Simulation summary

1. SiC (F-43m), in shear on (001) along [110], other stresses relaxed: DFT-r2SCAN (remark: this method missed its lab check) theoretical strength in shear τ_th (first local maximum of the Cauchy stress) 50.1 GPa, ratio of ideal shear strength to shear modulus 0.191
2. ZnTe (#216), pure shear stress on the (111) plane in the [-1-12] direction: DFT-r2SCAN (remark: this method missed its lab check) theoretical strength in shear τ_th (first local maximum of the Cauchy stress) 6.63 GPa, ratio of ideal shear strength to shear modulus 0.331
3. Ti₂AlN (#194), MAX phase, (0001)[1-100] shear, other stresses relaxed: DFT-r2SCAN (remark: this method missed its lab check) theoretical strength in shear τ_th (first local maximum of the Cauchy stress) 12.7 GPa, ratio of ideal shear strength to shear modulus 0.091
4. GaAs (#216), ordered Bi-for-As substitution (1 per 8 As sites), neutral Ga₈As₇Bi supercell, space group F-43m, (111)[11-2] shear, all other stress components relaxed: DFT-PBEsol (remark: not checked against measurements; earlier instabilities weren't tested) theoretical strength in shear τ_th (first local maximum of the Cauchy stress) 3.99 GPa, engineering shear strain γ at the ideal shear strength 24.5 %, relative change in ideal shear strength τ_max vs. the pure host -20.9 %
5. GaSb (#216), pure shear stress on the (110) plane in the [1-10] direction: DFT-r2SCAN (remark: this method missed its lab check) theoretical strength in shear τ_th (first local maximum of the Cauchy stress) 4.56 GPa, ratio of ideal shear strength to shear modulus 0.186
6. NaCl (Fm-3m), in shear on (110) along [1-10], other stresses relaxed: HSE06 on r2SCAN geometries (remark: the same calculation in r2SCAN missed its lab check; in r2SCAN an instability sets in before the peak) ideal shear strength τ_max (estimated at the strain where the r2SCAN stress peaks) 2.46 GPa
7. Si₂N₂O (#36), sinoite structure, axes c < b < a, shear on (001) along [010], other stresses relaxed: DFT-PBEsol (remark: the same calculation in r2SCAN missed its lab check) theoretical strength in shear τ_th (first local maximum of the Cauchy stress) 21.0 GPa
8. BeSe (#216), pure shear stress on the (111) plane in the [1-10] direction: DFT-PBEsol (remark: the same calculation in r2SCAN missed its lab check) theoretical strength in shear τ_th (first local maximum of the Cauchy stress) 9.55 GPa